First-principles data

1. Cu3NS4 [I-42m]: PET-OMat-S (machine-learned potential) elastic constant C11 123.7 GPa, elastic constant C12 72.03 GPa, elastic constant C13 71.12 GPa, elastic constant C33 102.8 GPa, elastic constant C44 -56.20 GPa
2. Ag7In2 [P-3m1]: PET-OMat-S (machine-learned potential) elastic constant C11 126.1 GPa, elastic constant C12 65.34 GPa, elastic constant C13 49.52 GPa, elastic constant C33 141.8 GPa, elastic constant C44 14.18 GPa
3. Li5PO [P4/mmm]: PET-OMat-S (machine-learned potential) (remark: doubtful: the cell is unstable against strain in DFT) elastic constant C11 125.7 GPa, elastic constant C12 15.70 GPa, elastic constant C13 27.56 GPa, elastic constant C33 83.52 GPa, elastic constant C44 -20.82 GPa
4. Pb3In2O5Se [P4/mmm]: r²SCAN (remark: doubtful: the cell is unstable against strain in DFT) elastic constant C11 163.6 GPa, elastic constant C12 120.0 GPa, elastic constant C13 67.20 GPa, elastic constant C33 98.24 GPa, elastic constant C44 -131.4 GPa